Calculated properties

Q: What does PET-OMat-S (machine-learned potential) give for TiIrNi2Ge2 in P4mm?
A: The energy of formation is -0.37 eV/atom.